First-principles data

We ran ωB97M-V/SMD//B3LYP-D4 with 12 explicit outer waters on the aqueous equilibrium [PbF3]⁻ + F⁻ + H2O ⇌ [PbF4(H2O)]²⁻ (remark: this method missed its lab check; the method's mean absolute error on like measurements is 1.8 log units) and found that its log stability constant (log₁₀ K) at 25 °C is -1.8 and its Δ$_r$G° at 25 °C is 10.4 kJ mol⁻¹.

When the aqueous equilibrium [Ru(H2O)6]³⁺ + P2O7⁴⁻ ⇌ [Ru(P2O7)(H2O)4]⁻ + 2 H2O (ligand, in any protonation state: pyrophosphate) is calculated with ωB97M-V/SMD//B3LYP-D4 with 12 explicit outer waters (remark: this method missed its lab check; the method's mean absolute error on like measurements is 1.8 log units), the log stability constant (log₁₀ K) at 25 °C is 19.2 and the Δ$_r$G° at 25 °C is -109.8 kJ mol⁻¹.

We ran ωB97M-V/SMD//B3LYP-D4 with no outer waters on the reaction of [Cr(H$_2$O)$_6$]³⁺ with NH$_3$ in water to yield [Cr(NH$_3$)(H$_2$O)$_5$]³⁺ and H$_2$O (remark: this method missed its lab check; the method's mean absolute error on like measurements is 8.1 log units) and found that its log stability constant (log₁₀ K) at 25 °C is 7.8 and its Δ$_r$G° at 25 °C is -44.7 kJ mol⁻¹.

We ran r2SCAN-D4/SMD//B3LYP-D4 with 12 explicit outer waters on the aqueous equilibrium [Ru(H2O)6]³⁺ + C3H4N2 ⇌ [Ru(C3H4N2)(H2O)5]³⁺ + H2O (ligand, in any protonation state: pyrazole) (remark: the same calculation in ωB97M-V/SMD missed its lab check; the method's mean absolute error on like measurements is 1.9 log units) and found that its log stability constant (log₁₀ K) at 25 °C is 7.8.

We ran ωB97M-V/SMD//B3LYP-D4 with no outer waters on the aqueous equilibrium [Cr(H2O)6]³⁺ + C2H3O2⁻ ⇌ [Cr(C2H3O2)(H2O)5]²⁺ + H2O (ligand, in any protonation state: acetate) (remark: this method missed its lab check; the method's mean absolute error on like measurements is 8.1 log units) and found that its log stability constant (log₁₀ K) at 25 °C is 15.3 and its Δ$_r$G° at 25 °C is -87.3 kJ mol⁻¹.

We ran ωB97M-V/SMD//B3LYP-D4 with 12 explicit outer waters plus a DLPNO-CCSD(T) correction found without them on the reaction [BiF(H$_2$O)$_7$]²⁺ + F⁻ ⇌ [BiF$_2$(H$_2$O)$_5$]⁺ + 2 H$_2$O in aqueous solution (remark: the same calculation in ωB97M-V/SMD missed its lab check; the method's mean absolute error on like measurements is 2.3 log units) and found that its log stability constant (log₁₀ K) at 25 °C is 5.5.

We ran r2SCAN-D4/SMD//B3LYP-D4 with no outer waters on the aqueous equilibrium [Co(C3H4N2)(H2O)5]²⁺ + C3H4N2 ⇌ [Co(C3H4N2)2(H2O)4]²⁺ + H2O (ligand, in any protonation state: pyrazole) (remark: the same calculation in ωB97M-V/SMD missed its lab check; the method's mean absolute error on like measurements is 8.8 log units) and found that its log stability constant (log₁₀ K) at 25 °C is 1.7.

We ran ωB97M-V/C-PCM//B3LYP-D4 with no outer waters on the ligand substitution [Co(H$_2$O)$_6$]²⁺ + CN⁻ ⇄ [Co(CN)(H$_2$O)$_5$]⁺ + H$_2$O in aqueous medium (ligand, in any protonation state: cyanide) (remark: the same calculation in ωB97M-V/SMD missed its lab check) and found that its log stability constant (log₁₀ K) at 25 °C is 10.6.

We ran PBE0-D3(BJ)/SMD//B3LYP-D4 with 12 explicit outer waters on the formation of [Co(C$_2$H$_4$NO$_2$)(H$_2$O)$_4$]⁺ from [Co(H$_2$O)$_6$]²⁺ and C$_2$H$_4$NO$_2$⁻ with release of 2 H$_2$O in aqueous solution (ligand, in any protonation state: glycinate) (remark: the same calculation in ωB97M-V/SMD missed its lab check; the method's mean absolute error on like measurements is 2.2 log units) and found that its log stability constant (log₁₀ K) at 25 °C is 8.0.

We ran ωB97M-V/SMD//B3LYP-D4 with 12 explicit outer waters on [Ce(H$_2$O)$_8$]³⁺ + C$_2$H$_4$NO$_2$⁻ ⇌ [Ce(C$_2$H$_4$NO$_2$)(H$_2$O)$_7$]²⁺ + H$_2$O in water (ligand, in any protonation state: glycinate) (remark: this method missed its lab check; the method's mean absolute error on like measurements is 1.8 log units) and found that its log stability constant (log₁₀ K) at 25 °C is 5.9 and its Δ$_r$G° at 25 °C is -33.8 kJ mol⁻¹.

When the aqueous equilibrium [Sn(H2O)6]⁴⁺ + Cl⁻ ⇌ [SnCl(H2O)5]³⁺ + H2O is calculated with DLPNO-CCSD(T)/CBS//B3LYP-D4 plus ωB97M-V/SMD solvation with no outer waters (remark: the same calculation in ωB97M-V/SMD missed its lab check; the method's mean absolute error on like measurements is 9.5 log units), the log stability constant (log₁₀ K) at 25 °C is 23.7.

When the ligand-exchange reaction [Cu(H$_2$O)$_4$]⁺ + C$_7$H$_6$N$_2$ → [Cu(C$_7$H$_6$N$_2$)(H$_2$O)$_2$]⁺ + 2 H$_2$O in aqueous solution (ligand, in any protonation state: benzimidazole) is calculated with r2SCAN-D4/SMD//B3LYP-D4 with no outer waters (remark: the same calculation in ωB97M-V/SMD missed its lab check; the method's mean absolute error on like measurements is 8.8 log units), the log stability constant (log₁₀ K) at 25 °C is 8.9.

We ran r2SCAN-D4/SMD//B3LYP-D4 with no outer waters on the anation of [HfF$_3$(H$_2$O)$_5$]⁺ by F⁻ to form [HfF$_4$(H$_2$O)$_2$] + 3 H$_2$O in aqueous medium (remark: the same calculation in ωB97M-V/SMD missed its lab check; the method's mean absolute error on like measurements is 8.8 log units; a structure keeps a stray imaginary mode) and found that its log stability constant (log₁₀ K) at 25 °C is 24.7.

When the reaction [Y(H$_2$O)$_8$]³⁺ + F⁻ ⇌ [YF(H$_2$O)$_7$]²⁺ + H$_2$O in aqueous solution is calculated with PBE0-D3(BJ)/SMD//B3LYP-D4 with no outer waters (remark: the same calculation in ωB97M-V/SMD missed its lab check; the method's mean absolute error on like measurements is 8.8 log units), the log stability constant (log₁₀ K) at 25 °C is 18.4.

When the aqueous equilibrium [Cu(C2O4)(H2O)]⁻ + C2O4²⁻ ⇌ [Cu(C2O4)2]³⁻ + H2O (ligand, in any protonation state: oxalate) is calculated with ωB97M-V/SMD//B3LYP-D4 with 12 explicit outer waters (remark: this method missed its lab check; the method's mean absolute error on like measurements is 1.8 log units), the log stability constant (log₁₀ K) at 25 °C is 0.2 and the Δ$_r$G° at 25 °C is -1.3 kJ mol⁻¹.

When the reaction [CeF₂(H₂O)₆]⁺ + F⁻ ⇌ [CeF₃(H₂O)₃] + 3 H₂O in aqueous solution is calculated with PBE0-D3(BJ)/SMD//B3LYP-D4 with 12 explicit outer waters (remark: the same calculation in ωB97M-V/SMD missed its lab check; the method's mean absolute error on like measurements is 2.2 log units), the log stability constant (log₁₀ K) at 25 °C is -0.5.

We ran ωB97M-V/C-PCM//B3LYP-D4 with no outer waters on the formation of [Zn(C$_3$H$_4$N$_2$)(OH)(H$_2$O)$_3$]⁺ from [Zn(H$_2$O)$_6$]²⁺ and C$_3$H$_3$N$_2$⁻ with release of 2 H$_2$O in aqueous solution (ligand, in any protonation state: imidazole) (remark: the same calculation in ωB97M-V/SMD missed its lab check) and found that its log stability constant (log₁₀ K) at 25 °C is 16.0.

When the solution equilibrium [In(H$_2$O)$_6$]^3+ + C$_5$H$_{10}$NO$_2$S^- <=> [In(C$_5$H$_{10}$NO$_2$S)(H$_2$O)$_4$]^2+ + 2 H$_2$O with water as the solvent (ligand, in any protonation state: L-methioninate) is calculated with PBE0-D3(BJ)/SMD//B3LYP-D4 with no outer waters (remark: the same calculation in ωB97M-V/SMD missed its lab check; the method's mean absolute error on like measurements is 8.8 log units), the log stability constant (log₁₀ K) at 25 °C is 19.7.

We ran ωB97M-V/C-PCM//B3LYP-D4 with no outer waters on the aqueous equilibrium [Ga(HO2)(H2O)5]²⁺ + HO2⁻ ⇌ [Ga(HO2)2(H2O)4]⁺ + H2O (ligand, in any protonation state: peroxide) (remark: the same calculation in ωB97M-V/SMD missed its lab check) and found that its log stability constant (log₁₀ K) at 25 °C is 26.5.

We ran DLPNO-CCSD(T)/CBS//B3LYP-D4 plus ωB97M-V/SMD solvation with no outer waters on the reaction [HfF(H$_2$O)$_7$]³⁺ + F⁻ ⇌ [HfF$_2$(H$_2$O)$_6$]²⁺ + H$_2$O in aqueous solution (remark: the same calculation in ωB97M-V/SMD missed its lab check; the method's mean absolute error on like measurements is 9.5 log units) and found that its log stability constant (log₁₀ K) at 25 °C is 29.5.

When the ligand substitution [Cu(H$_2$O)$_6$]²⁺ + C$_2$F$_3$O$_2$⁻ ⇄ [Cu(C$_2$F$_3$O$_2$)(H$_2$O)$_5$]⁺ + H$_2$O in aqueous medium (ligand, in any protonation state: trifluoroacetate) is calculated with PBE0-D3(BJ)/SMD//B3LYP-D4 with no outer waters (remark: the same calculation in ωB97M-V/SMD missed its lab check; the method's mean absolute error on like measurements is 8.8 log units), the log stability constant (log₁₀ K) at 25 °C is 5.1.

We ran ωB97M-V/SMD//B3LYP-D4 with 12 explicit outer waters on the aqueous equilibrium [TaF6]⁻ + F⁻ ⇌ [TaF7]²⁻ (remark: this method missed its lab check; the method's mean absolute error on like measurements is 1.8 log units) and found that its log stability constant (log₁₀ K) at 25 °C is 3.0 and its Δ$_r$G° at 25 °C is -17.4 kJ mol⁻¹.

When [Mg(H$_2$O)$_6$]²⁺ + C$_2$O$_4$²⁻ = [Mg(C$_2$O$_4$)(H$_2$O)$_4$] + 2 H$_2$O (aqueous) (ligand, in any protonation state: oxalate) is calculated with PBE0-D3(BJ)/SMD//B3LYP-D4 with 12 explicit outer waters (remark: the same calculation in ωB97M-V/SMD missed its lab check; the method's mean absolute error on like measurements is 2.2 log units), the log stability constant (log₁₀ K) at 25 °C is 7.1.

When the aqueous complexation reaction Au(H$_2$O)$_2$⁺ + NO$_3$⁻ = Au(NO$_3$)(H$_2$O)⁰ + H$_2$O (ligand, in any protonation state: nitrate) is calculated with ωB97M-V/SMD//B3LYP-D4 with no outer waters (remark: this method missed its lab check; the method's mean absolute error on like measurements is 8.1 log units), the log stability constant (log₁₀ K) at 25 °C is 3.0 and the Δ$_r$G° at 25 °C is -17.0 kJ mol⁻¹.

When aqueous ligand substitution ([Cu(C$_3$H$_4$N$_2$)(OH)] + C$_3$H$_3$N$_2$⁻ = [Cu(C$_3$H$_3$N$_2$)$_2$]⁻ + H$_2$O) (ligand, in any protonation state: pyrazole) is calculated with PBE0-D3(BJ)/SMD//B3LYP-D4 with no outer waters (remark: the same calculation in ωB97M-V/SMD missed its lab check; the method's mean absolute error on like measurements is 8.8 log units), the log stability constant (log₁₀ K) at 25 °C is 9.1.

We ran ωB97M-V/SMD//B3LYP-D4 with 12 explicit outer waters on the aqueous equilibrium [Au(NH3)2(H2O)2]³⁺ + NH3 ⇌ [Au(NH3)3(H2O)]³⁺ + H2O (remark: this method missed its lab check; the method's mean absolute error on like measurements is 1.8 log units; a structure keeps a stray imaginary mode) and found that its log stability constant (log₁₀ K) at 25 °C is 13.2 and its Δ$_r$G° at 25 °C is -75.1 kJ mol⁻¹.

When [Co(H$_2$O)$_6$]³⁺ + C$_3$H$_3$N$_2$⁻ ⇌ [Co(C$_3$H$_4$N$_2$)(OH)(H$_2$O)$_4$]²⁺ + H$_2$O in water (ligand, in any protonation state: pyrazole) is calculated with ωB97M-V/C-PCM//B3LYP-D4 with no outer waters (remark: the same calculation in ωB97M-V/SMD missed its lab check), the log stability constant (log₁₀ K) at 25 °C is 44.2.

We ran PBE0-D3(BJ)/SMD//B3LYP-D4 with no outer waters on the solution equilibrium [Al(H$_2$O)$_6$]^3+ + C$_3$H$_5$O$_3$^- <=> [Al(C$_3$H$_5$O$_3$)(H$_2$O)$_4$]^2+ + 2 H$_2$O with water as the solvent (ligand, in any protonation state: L-lactate) (remark: the same calculation in ωB97M-V/SMD missed its lab check; the method's mean absolute error on like measurements is 8.8 log units) and found that its log stability constant (log₁₀ K) at 25 °C is 12.4.

We ran PBE0-D3(BJ)/SMD//B3LYP-D4 with 12 explicit outer waters on the ligand-exchange reaction [Cu(H$_2$O)$_4$]⁺ + CH$_4$N$_2$O → [Cu(CH$_4$N$_2$O)(H$_2$O)$_2$]⁺ + 2 H$_2$O in aqueous solution (ligand, in any protonation state: urea) (remark: the same calculation in ωB97M-V/SMD missed its lab check; the method's mean absolute error on like measurements is 2.2 log units) and found that its log stability constant (log₁₀ K) at 25 °C is 0.9.

We ran LC-ωPBE-D3(BJ)/SMD//B3LYP-D4 with no outer waters on [Fe(H$_2$O)$_6$]²⁺ + NH$_2$OH ⇌ [Fe(NH$_2$OH)(H$_2$O)$_5$]²⁺ + H$_2$O in water (ligand, in any protonation state: hydroxylamine) (remark: the same calculation in ωB97M-V/SMD missed its lab check; the method's mean absolute error on like measurements is 8.8 log units) and found that its log stability constant (log₁₀ K) at 25 °C is 1.9.

We ran r2SCAN-D4/SMD//B3LYP-D4 with no outer waters on the aqueous equilibrium [Y(H2O)8]³⁺ + C6H5O7³⁻ ⇌ [Y(C6H5O7)(H2O)5] + 3 H2O (ligand, in any protonation state: citrate) (remark: the same calculation in ωB97M-V/SMD missed its lab check; the method's mean absolute error on like measurements is 8.8 log units) and found that its log stability constant (log₁₀ K) at 25 °C is 23.2.

We ran PBE0-D3(BJ)/SMD//B3LYP-D4 with no outer waters on [Fe(H$_2$O)$_6$]³⁺ + C$_2$H$_3$O$_2$⁻ ⇌ [Fe(C$_2$H$_3$O$_2$)(H$_2$O)$_5$]²⁺ + H$_2$O in water (ligand, in any protonation state: acetate) (remark: the same calculation in ωB97M-V/SMD missed its lab check; the method's mean absolute error on like measurements is 8.8 log units) and found that its log stability constant (log₁₀ K) at 25 °C is 16.6.